DFT results

Calculations on (111)-oriented polar orthorhombic Hf0.5Zr0.5O2 (space group Pca2_1) between short-circuited (0001)-oriented ruthenium electrodes (6 cation planes thick, ordered alloy, hcp Ru strained to fit the film, abrupt single-domain model, polarization counted from cubic fluorite, with 1 O added for each outermost cation at its top interface, polarized toward the top interface, at the interface that the polarization points away from) with r²SCAN+rVV10 (remark: not checked against measurements) yield a density of atomic contacts across the interface between film-side Hf and electrode-side Ru of 15.5 per nm², a shortest distance from a film hafnium atom to an electrode ruthenium atom of 3.00 Å and an average Hf(film)–Ru(electrode) contact distance of 3.43 Å.
Calculations on the RuO2/o-HfO2/RuO2 stack in short circuit ((001)-oriented Pca2_1 film, O-terminated (100) electrodes) (8 cation planes thick, rutile RuO2 strained to fit the film, abrupt single-domain model, polarization counted from cubic fluorite, at the interface that the polarization points toward) with r²SCAN+rVV10 (remark: not checked against measurements; an electrode reconstructed; the film reconstructed here) yield a density of atomic contacts across the interface between film-side Hf and electrode-side Ru of 15.3 per nm², a shortest distance from a film hafnium atom to an electrode ruthenium atom of 2.68 Å and an average Hf(film)–Ru(electrode) contact distance of 3.27 Å.
With r²SCAN+rVV10, we obtain for a shorted capacitor of polar (Pca21) HfO2 (001) between RuAl(110) electrodes (8 cation planes thick, CsCl-type RuAl strained to fit the film, abrupt single-domain model, polarization counted from cubic fluorite, at the interface that the polarization points toward) (remark: not checked against measurements) a density of atomic contacts across the interface between film-side Hf and electrode-side Ru of 16.6 per nm², a shortest distance from a film hafnium atom to an electrode ruthenium atom of 2.63 Å, an average Hf(film)–Ru(electrode) contact distance of 3.09 Å, a density of atomic contacts across the interface between film-side Hf and electrode-side Al of 14.0 per nm², a shortest distance from a film hafnium atom to an electrode aluminum atom of 2.82 Å and an average Hf(film)–Al(electrode) contact distance of 3.11 Å.
With r²SCAN+rVV10, we obtain for the RuO2/o-Hf0.5Zr0.5O2/RuO2 stack in short circuit ((001)-oriented Pca2_1 film, O-terminated (100) electrodes) (4 cation planes thick, ordered alloy, rutile RuO2 strained to fit the film, abrupt single-domain model, polarization counted from cubic fluorite, polarity named as it started, at the interface that the polarization points away from) (remark: not checked against measurements; the film distorted out of its phase; the film reconstructed here) a density of atomic contacts across the interface between film-side Hf and electrode-side Ru of 6.3 per nm², a shortest distance from a film hafnium atom to an electrode ruthenium atom of 3.01 Å and an average Hf(film)–Ru(electrode) contact distance of 3.17 Å.